Relaxed structures from a DFT study of interstitial F at the In core of the 30° Shockley partial in InP (F-43m)

They can include metastable forms and reference structures, such as a clean host or a free molecule. Learned potentials proposed many of the starting structures, and made any amorphous part.

The defect in the dipole's cell (FIn288P288, charge +1), relaxed in r2SCAN:
577
Lattice="22.3452 -20.4671 0.9988 21.172 20.4671 -0.9253 0 0 16.707" pbc="T T T"
P 13.005 9.787 -0.4
P 27.513 9.781 -0.254
In 15.43 10.632 -0.276
In 29.909 10.639 -0.345
P 15.461 13.198 -0.26
In 17.969 3.835 -0.15
P 17.896 6.386 -0.223
P 25.141 6.376 -0.188
In 20.312 7.227 -0.186
In 27.541 7.23 -0.244
P 20.285 9.782 -0.206
In 22.696 10.629 -0.201
P 22.702 13.185 -0.165
In 17.887 14.037 -0.179
In 25.106 14.036 -0.199
P 22.807 2.966 -0.1
In 25.206 3.823 -0.116
P 17.969 16.599 -0.089
P 25.133 16.59 -0.121
In 20.392 17.468 -0.066
In 15.863 0.44 0.038
In 22.945 0.413 0.031
P 13.525 -0.482 0.14
In 20.701 -2.985 0.174
In 13.55 -3.036 0.291
In 27.988 -3.005 0.25
P 30.53 -7.241 0.41
P 32.979 -3.771 0.416
In 11.178 -6.566 0.481
In 32.961 -6.365 0.482
P 11.228 -4.052 0.492
P 8.74 -7.288 0.616
In 6.349 -3.007 0.735
In 35.418 -2.94 0.841
P 6.393 -0.445 0.867
In 4.06 0.469 0.984
P 42.939 -0.437 1.08
In 40.544 0.427 1.139
P 35.592 -0.388 1.221
P 4.41 3.002 1.239
In 6.863 3.832 1.302
P 6.923 6.387 1.42
In 35.924 3.901 1.512
P 9.976 -0.639 1.63
P 35.971 6.446 1.553
In 9.363 7.201 1.62
P 11.896 2.915 1.718
P 33.52 3.129 1.696
In 31.136 7.302 1.719
P 31.131 9.842 1.733
In 11.799 10.663 1.674
In 14.304 3.825 1.848
P 14.245 6.382 1.769
P 28.758 6.395 1.838
P 16.653 9.786 1.822
In 26.31 10.63 1.843
In 28.807 3.841 1.919
P 21.525 6.376 1.909
In 16.668 7.228 1.854
In 23.933 7.226 1.901
P 23.904 9.781 1.885
In 19.072 10.63 1.88
P 19.091 13.19 1.912
P 26.308 13.184 1.874
In 21.505 14.042 1.93
P 31.256 -0.463 2.027
P 19.185 2.975 1.96
P 26.42 2.967 1.973
In 21.595 3.822 1.979
P 21.572 16.601 2.016
In 23.982 17.468 1.993
P 24.164 -0.446 2.127
In 12.247 0.406 2.143
In 19.354 0.427 2.141
In 26.555 0.412 2.11
In 21.94 -16.617 2.239
P 16.953 -0.428 2.188
P 19.527 -17.483 2.282
P 22.007 -14.061 2.329
In 24.426 -13.21 2.337
In 21.989 -6.393 2.341
P 21.925 -3.838 2.266
In 17.103 -2.98 2.3
In 24.338 -2.998 2.279
In 33.496 0.66 2.329
In 17.206 -13.183 2.392
P 24.445 -10.653 2.371
P 17.202 -10.634 2.422
In 19.613 -9.79 2.373
In 26.868 -9.811 2.419
P 26.852 -7.251 2.389
P 19.578 -7.237 2.357
In 14.755 -6.4 2.446
P 14.709 -3.846 2.407
P 29.224 -3.849 2.371
In 31.642 -2.977 2.422
In 29.279 -6.412 2.47
In 9.963 -3.102 2.475
P 31.73 -10.693 2.568
In 12.375 -9.809 2.566
P 12.358 -7.263 2.607
P 34.161 -7.227 2.617
In 7.535 -6.437 2.714
In 36.594 -6.413 2.822
P 7.561 -3.887 2.773
In 7.822 0.428 2.8
P 36.661 -3.844 2.906
In 39.107 -3.015 3.003
P 2.97 -0.44 3.089
In 0.583 0.436 3.139
P 39.358 -0.46 3.212
In 36.972 0.381 3.298
P 8.136 2.926 3.375
P 37.1 2.961 3.552
In 10.595 3.719 3.744
P 10.588 6.299 3.728
In 34.775 7.282 3.658
In 32.375 3.992 3.817
P 32.348 6.517 3.8
In 13.001 7.212 3.84
P 13.003 9.785 3.785
In 29.923 10.664 3.835
In 27.55 7.243 3.93
P 27.524 9.796 3.923
In 15.428 10.631 3.901
P 15.454 13.195 3.924
P 15.529 2.967 3.972
P 30.036 2.973 3.981
In 17.953 3.818 4.032
P 17.888 6.375 3.954
P 25.151 6.382 3.988
In 20.305 7.223 3.991
P 20.286 9.781 3.97
In 22.698 10.635 3.976
P 22.717 13.194 4.008
In 17.878 14.033 4.003
In 25.125 14.053 3.975
P 22.816 2.97 4.076
In 25.214 3.827 4.054
P 17.956 16.593 4.09
P 25.191 16.614 4.056
In 20.374 17.459 4.112
P 27.737 -0.457 4.223
P 20.586 -0.437 4.219
In 15.665 0.424 4.238
In 22.979 0.419 4.212
In 30.118 0.398 4.156
P 23.132 -17.475 4.323
In 25.555 -16.611 4.333
In 20.719 -2.989 4.35
In 18.322 -16.621 4.379
P 25.63 -14.056 4.43
In 20.803 -13.205 4.423
P 23.2 -7.244 4.434
P 18.317 -3.839 4.381
P 25.56 -3.849 4.385
In 27.98 -3.006 4.438
P 13.225 -0.436 4.369
P 18.392 -14.062 4.464
In 28.058 -13.21 4.501
P 20.813 -10.647 4.459
P 28.092 -10.649 4.518
In 16.006 -9.792 4.522
In 23.23 -9.801 4.456
P 15.976 -7.243 4.517
In 18.38 -6.391 4.45
In 25.619 -6.408 4.464
P 32.989 -3.74 4.549
In 13.477 -2.985 4.474
P 13.604 -10.647 4.618
In 30.522 -9.804 4.636
P 30.535 -7.23 4.567
In 11.114 -6.354 4.669
In 32.96 -6.336 4.691
P 11.059 -3.765 4.686
P 8.734 -7.254 4.796
In 6.435 -3.001 4.904
In 35.454 -2.99 5.005
P 6.732 -0.442 4.993
In 4.286 0.427 5.13
In 33.594 0.656 5.142
P 42.89 -0.447 5.272
In 40.51 0.43 5.334
P 35.84 -0.475 5.434
P 4.444 2.98 5.406
In 6.885 3.815 5.46
P 6.933 6.374 5.584
In 35.962 3.914 5.652
P 35.985 6.456 5.729
In 9.369 7.196 5.785
In 11.791 10.69 5.85
P 11.842 2.883 5.925
P 33.578 3.108 5.871
P 14.233 6.352 5.946
In 31.136 7.304 5.902
P 31.131 9.843 5.915
In 14.275 3.79 6.034
In 28.814 3.836 6.047
P 28.759 6.393 6.012
In 16.656 7.216 6.029
P 16.649 9.777 5.997
In 26.306 10.626 6.018
P 19.19 2.975 6.133
P 26.423 2.975 6.147
P 21.525 6.377 6.084
In 23.933 7.224 6.074
P 23.902 9.779 6.061
In 19.068 10.625 6.055
P 19.099 13.186 6.083
P 26.299 13.178 6.057
In 21.511 14.043 6.101
P 31.481 -0.361 6.234
In 21.599 3.823 6.152
P 21.574 16.603 6.186
In 23.984 17.478 6.153
P 16.972 -0.436 6.286
P 24.169 -0.443 6.322
In 19.366 0.426 6.278
In 26.559 0.424 6.299
In 21.932 -16.612 6.416
P 19.52 -17.48 6.453
P 22.004 -14.056 6.505
In 24.42 -13.197 6.515
P 24.446 -10.641 6.547
P 19.585 -7.232 6.542
In 22 -6.393 6.526
P 14.711 -3.855 6.533
P 21.922 -3.837 6.451
P 29.262 -3.821 6.541
In 17.104 -2.987 6.456
In 24.334 -2.998 6.457
In 17.218 -13.177 6.564
P 17.208 -10.628 6.606
In 19.619 -9.786 6.553
In 26.872 -9.799 6.599
P 26.85 -7.238 6.56
In 14.76 -6.407 6.603
In 29.276 -6.398 6.624
In 31.681 -2.899 6.56
In 12.105 0.401 6.564
P 31.735 -10.702 6.734
In 12.375 -9.814 6.696
P 12.361 -7.27 6.695
P 34.132 -7.205 6.831
In 7.528 -6.451 6.906
In 9.928 -3.101 6.915
In 36.573 -6.432 7.01
P 7.529 -3.906 6.996
P 36.678 -3.865 7.089
In 39.109 -3.013 7.185
P 2.996 -0.427 7.186
In 7.68 0.445 7.226
In 0.6 0.435 7.272
P 39.355 -0.456 7.433
In 36.997 0.465 7.496
P 8.091 2.961 7.576
P 9.932 -0.63 7.74
P 37.124 3.013 7.723
In 34.771 7.305 7.821
In 10.562 3.741 7.942
In 32.358 3.937 7.938
P 10.576 6.316 7.909
P 13.009 9.774 7.944
P 32.363 6.475 7.969
In 12.999 7.207 8.01
In 29.909 10.64 8.017
P 15.556 2.973 8.146
P 17.893 6.388 8.13
In 27.542 7.23 8.102
P 20.283 9.784 8.147
P 27.512 9.781 8.1
In 15.431 10.627 8.079
P 15.477 13.192 8.093
P 30.013 3.005 8.154
In 17.966 3.837 8.202
In 25.209 3.823 8.227
P 25.142 6.377 8.165
In 20.309 7.229 8.166
In 22.694 10.63 8.152
P 22.7 13.186 8.187
In 17.896 14.036 8.174
In 25.105 14.036 8.154
P 25.131 16.591 8.235
In 30.199 0.456 8.294
P 22.81 2.967 8.253
P 17.967 16.6 8.271
In 20.39 17.466 8.292
P 20.545 -0.431 8.402
P 27.812 -0.427 8.38
In 15.86 0.441 8.391
In 22.95 0.414 8.392
P 23.136 -17.477 8.491
In 25.562 -16.618 8.494
In 20.706 -2.983 8.529
P 13.523 -0.482 8.494
In 18.358 -16.605 8.56
P 25.628 -14.063 8.596
P 18.403 -14.05 8.641
In 20.814 -13.196 8.602
P 20.825 -10.641 8.636
In 23.241 -9.792 8.637
P 23.225 -7.236 8.615
In 18.369 -6.385 8.627
P 18.298 -3.829 8.56
P 25.569 -3.841 8.552
In 13.55 -3.035 8.646
In 27.98 -2.981 8.588
In 28.057 -13.23 8.668
P 28.08 -10.671 8.694
In 15.992 -9.783 8.697
P 30.499 -7.278 8.694
P 15.959 -7.231 8.697
In 25.653 -6.404 8.662
P 33.005 -3.697 8.665
P 13.578 -10.614 8.793
In 30.508 -9.83 8.796
In 11.177 -6.565 8.836
P 11.227 -4.052 8.847
In 32.882 -6.295 8.946
P 8.739 -7.287 8.975
In 6.348 -3.007 9.089
In 35.431 -3.002 9.152
P 6.392 -0.445 9.223
In 4.059 0.468 9.342
P 35.722 -0.438 9.541
P 42.949 -0.441 9.453
In 40.558 0.429 9.52
P 4.408 3 9.594
In 6.862 3.831 9.656
In 35.989 3.932 9.823
P 6.922 6.384 9.774
In 33.527 0.655 9.942
P 35.979 6.465 9.894
P 9.975 -0.639 9.983
P 33.572 3.145 10.047
In 9.361 7.206 9.972
In 11.812 10.638 10.028
P 11.894 2.917 10.071
P 14.244 6.379 10.121
In 31.146 7.286 10.068
P 31.135 9.828 10.09
In 14.303 3.824 10.2
In 28.797 3.852 10.232
P 28.759 6.402 10.19
In 16.666 7.228 10.208
P 16.653 9.786 10.179
P 23.902 9.782 10.238
In 19.071 10.631 10.234
In 26.307 10.631 10.194
P 26.306 13.184 10.227
P 19.182 2.976 10.312
P 26.419 2.97 10.322
In 21.592 3.824 10.329
P 21.522 6.378 10.261
In 23.929 7.228 10.251
P 19.095 13.19 10.268
In 21.508 14.041 10.286
In 23.981 17.467 10.349
P 31.388 -0.498 10.431
P 21.57 16.6 10.375
P 16.949 -0.428 10.54
P 24.19 -0.441 10.48
In 12.245 0.409 10.496
In 19.349 0.427 10.492
In 26.587 0.418 10.456
P 19.535 -17.479 10.638
In 21.948 -16.613 10.595
P 21.933 -3.835 10.62
In 24.348 -2.996 10.63
P 22.011 -14.056 10.683
In 17.22 -13.175 10.738
In 24.43 -13.202 10.691
P 24.455 -10.644 10.724
In 19.619 -9.785 10.725
P 19.588 -7.232 10.71
P 26.918 -7.222 10.741
In 22.003 -6.391 10.693
P 29.189 -3.785 10.709
In 17.104 -2.98 10.653
P 17.207 -10.627 10.773
In 26.876 -9.777 10.771
In 14.754 -6.401 10.798
In 29.412 -6.355 10.816
P 14.71 -3.847 10.76
In 31.693 -3.165 10.778
In 9.963 -3.102 10.829
P 31.728 -10.69 10.919
In 12.376 -9.813 10.916
F 31.741 -5.48 10.868
P 12.358 -7.267 10.96
P 34.227 -7.276 10.958
In 7.533 -6.435 11.068
P 7.561 -3.886 11.127
In 36.621 -6.429 11.186
In 7.824 0.429 11.154
P 36.647 -3.846 11.263
In 39.089 -3.016 11.356
P 2.972 -0.441 11.45
In 0.587 0.436 11.507
P 39.3 -0.449 11.577
In 36.946 0.488 11.651
P 8.136 2.926 11.729
P 37.11 3.028 11.907
In 34.782 7.274 12.008
In 10.595 3.722 12.098
P 10.586 6.302 12.083
P 32.363 6.471 12.148
P 13.011 9.769 12.144
In 32.325 3.942 12.151
In 13.004 7.201 12.198
In 29.922 10.662 12.184
P 15.527 2.968 12.327
P 29.992 2.997 12.334
P 17.887 6.374 12.309
P 25.146 6.384 12.338
In 20.304 7.223 12.344
In 27.543 7.247 12.279
P 20.286 9.781 12.324
P 27.522 9.798 12.274
In 15.429 10.631 12.258
In 22.697 10.634 12.33
P 15.47 13.199 12.293
In 25.125 14.052 12.33
P 22.811 2.97 12.424
In 17.952 3.818 12.385
In 25.206 3.831 12.4
P 22.717 13.193 12.364
In 17.888 14.038 12.361
P 17.944 16.602 12.446
P 25.192 16.613 12.41
In 30.156 0.453 12.473
In 20.367 17.461 12.468
P 20.584 -0.438 12.566
P 27.784 -0.438 12.576
In 15.663 0.425 12.592
In 22.976 0.418 12.552
P 23.131 -17.476 12.682
In 18.358 -16.6 12.737
In 25.554 -16.615 12.689
P 18.319 -3.84 12.734
P 25.561 -3.844 12.744
In 20.721 -2.99 12.702
P 13.223 -0.437 12.722
P 25.624 -14.061 12.784
P 18.396 -14.046 12.819
In 20.811 -13.195 12.777
P 20.818 -10.639 12.812
In 23.237 -9.793 12.806
P 23.219 -7.236 12.788
In 18.38 -6.393 12.801
In 25.65 -6.409 12.796
In 13.477 -2.986 12.827
In 27.975 -2.995 12.785
In 28.05 -13.219 12.852
P 28.079 -10.663 12.869
In 16.004 -9.796 12.874
P 15.976 -7.247 12.869
In 32.888 -6.319 12.908
P 13.601 -10.656 12.97
In 30.51 -9.837 13.003
P 30.496 -7.286 12.978
In 11.114 -6.356 13.022
P 11.059 -3.767 13.039
P 33.018 -3.722 12.981
P 8.734 -7.255 13.148
In 6.436 -3 13.258
P 6.737 -0.441 13.348
In 35.446 -2.999 13.374
In 4.293 0.427 13.485
P 42.864 -0.443 13.628
P 35.71 -0.426 13.727
In 40.48 0.435 13.694
P 4.447 2.98 13.76
In 6.887 3.815 13.814
P 6.935 6.375 13.936
In 35.982 3.929 14.032
P 35.976 6.463 14.093
In 9.371 7.194 14.146
In 33.534 0.667 14.243
P 33.559 3.155 14.242
In 31.137 7.293 14.245
In 11.797 10.686 14.2
P 11.844 2.883 14.279
P 14.234 6.352 14.308
P 31.131 9.833 14.258
In 14.276 3.79 14.392
In 28.779 3.854 14.422
P 21.525 6.376 14.437
P 28.752 6.403 14.362
In 16.657 7.216 14.385
In 23.932 7.224 14.428
P 16.65 9.777 14.354
P 23.901 9.778 14.415
In 19.069 10.625 14.409
In 26.306 10.625 14.372
P 19.1 13.186 14.443
P 26.3 13.177 14.41
P 19.19 2.974 14.485
P 26.402 2.974 14.498
In 21.599 3.822 14.505
In 21.513 14.043 14.458
P 21.575 16.603 14.536
In 23.985 17.477 14.505
P 16.97 -0.437 14.638
P 31.353 -0.441 14.627
In 19.364 0.425 14.627
In 26.542 0.423 14.636
P 24.157 -0.447 14.661
P 19.516 -17.478 14.818
In 21.932 -16.612 14.775
P 21.922 -3.839 14.807
In 17.103 -2.988 14.808
In 24.333 -3 14.814
P 22.001 -14.056 14.861
In 17.217 -13.176 14.924
In 24.418 -13.199 14.869
P 24.444 -10.643 14.9
In 19.617 -9.787 14.906
In 26.87 -9.804 14.95
P 19.584 -7.234 14.894
P 26.847 -7.243 14.923
In 21.999 -6.394 14.871
P 14.71 -3.857 14.886
P 29.249 -3.838 14.897
In 12.107 0.401 14.918
P 17.204 -10.628 14.961
P 12.36 -7.275 15.047
In 14.759 -6.41 14.955
In 29.274 -6.415 15.018
In 31.682 -2.997 14.994
P 31.738 -10.705 15.102
In 12.375 -9.82 15.051
P 34.141 -7.213 15.098
In 7.528 -6.451 15.258
P 7.53 -3.905 15.348
In 9.928 -3.101 15.268
In 36.565 -6.415 15.362
P 36.653 -3.837 15.471
In 39.094 -3.011 15.546
P 2.996 -0.427 15.535
In 0.6 0.436 15.616
In 7.684 0.446 15.58
P 39.277 -0.446 15.772
In 36.906 0.466 15.901
P 8.093 2.963 15.931
P 9.934 -0.63 16.094
P 37.099 3.014 16.105
In 34.764 7.301 16.199
In 10.565 3.739 16.297
P 10.58 6.314 16.267
P 32.349 6.487 16.321
In 32.321 3.953 16.361
In 12.998 7.215 16.369
P 15.558 2.972 16.501
P 29.979 3.008 16.507
P 27.739 -0.454 16.727
In 30.095 0.465 16.673
P 23.139 -17.477 16.846
In 25.565 -16.614 16.847
P 20.541 -0.432 16.751
In 18.34 -16.608 16.923
P 25.633 -14.059 16.949
P 18.294 -3.832 16.913
P 25.567 -3.846 16.915
P 18.393 -14.053 17
In 20.806 -13.201 16.958
In 28.064 -13.225 17.019
P 28.091 -10.661 17.046
P 20.817 -10.646 16.99
In 23.233 -9.8 16.988
P 23.205 -7.244 16.969
In 18.365 -6.387 16.978
In 25.623 -6.405 16.998
In 15.989 -9.786 17.055
P 15.956 -7.233 17.05
P 13.575 -10.617 17.15
In 30.521 -9.816 17.163
